{"compound": "GeIrPd5Si2", "space_group": "Amm2, no. 38", "system": "+3% equibiaxial strain in (010)", "method": "DFT-r2SCAN", "longest Si–X distance (X = first-shell neighbor) [angstrom]": 3.123, "strain along the (010) plane normal [%]": -3.311}
{"compound": "NbNiSi4", "space_group": "F222, no. 22", "method": "DFT-PBE", "longest Si–X distance (X = first-shell neighbor) [angstrom]": 2.738}
{"compound": "VIrSi2", "space_group": "Pmc21", "system": "-2% biaxial strain in the (001) plane", "method": "DFT-r2SCAN", "longest Si–X distance (X = first-shell neighbor) [angstrom]": 2.654, "strain along the (001) plane normal [%]": 2.648}
{"compound": "SiO2", "space_group": "Ama2", "system": "-1% biaxial strain in the (100) plane", "method": "DFT-PBEsol", "longest Si–X distance (X = first-shell neighbor) [angstrom]": 1.622, "strain along the (100) plane normal [%]": 0.125}